First-principles data

crystal & symmetry & system & method & remark & result \\
\hline
Ba1 Cu2 Rh3 & P6/mmm & - & MACE-MPA-0 (machine-learned potential) & - & minimum optical phonon frequency ω$_{min}$ at the Γ point (imaginary modes negative) 75.91 cm-1 \\
Cu6 In1 Pt1 & P-6m2 & - & PET-OMat-S (machine-learned potential) & - & minimum optical phonon frequency ω$_{min}$ at the Γ point (imaginary modes negative) 45.17 cm-1 \\
Co1 Ir1 Sr1 & Imma & - & SevenNet-0 (machine-learned potential) & - & minimum optical phonon frequency ω$_{min}$ at the Γ point (imaginary modes negative) -60.04 cm-1 \\
Fe7 Sc1 Zr1 & Cm & - & MACE-MPA-0 (machine-learned potential) & - & minimum optical phonon frequency ω$_{min}$ at the Γ point (imaginary modes negative) 107.5 cm-1 \\
Cd1 S4 Sn3 & P-43m & - & GGA-PBEsol & - & minimum optical phonon frequency ω$_{min}$ at the Γ point (imaginary modes negative) -113.3 cm-1; E$_{onset}$ (α = 10 μm⁻¹) 1.458 eV; R(589 nm) 28.84 %; optical constant n at 589 nm 2.867; imaginary part of the refractive index at 589 nm 1.079; optical constant n at 193 nm 1.014 \\
P1 Pd5 & Cmme & - & GGA-PBEsol & - & minimum optical phonon frequency ω$_{min}$ at the Γ point (imaginary modes negative) -108.5 cm-1 \\
Cd1 Hg7 S6 Se2 & P3m1 & - & Stillinger-Weber (force field) & - & minimum optical phonon frequency ω$_{min}$ at the Γ point (imaginary modes negative) 20.13 cm-1 \\
Ca2 O5 Ti2 & P4/mmm & - & HSE & - & minimum optical phonon frequency ω$_{min}$ at the Γ point (imaginary modes negative) -418.5 cm-1 \\
Co1 Hf1 Si2 V1 & I-4m2 & - & r²SCAN & doubtful: it relaxed to a cell whose proportions differ from the given one's by over 8% & minimum optical phonon frequency ω$_{min}$ at the Γ point (imaginary modes negative) -68.36 cm-1 \\
HgF & I4/mmm & at 1.5 GPa & LDA & - & minimum optical phonon frequency ω$_{min}$ at the Γ point (imaginary modes negative) 44.42 cm-1 \\
Ba4 O5 Pb1 & I4 & - & SevenNet-0 (machine-learned potential) & - & minimum optical phonon frequency ω$_{min}$ at the Γ point (imaginary modes negative) -65.53 cm-1 \\
C4 Cr1 Hf1 Zr2 & C2/m & - & GGA-PBEsol & - & minimum optical phonon frequency ω$_{min}$ at the Γ point (imaginary modes negative) 133.9 cm-1 \\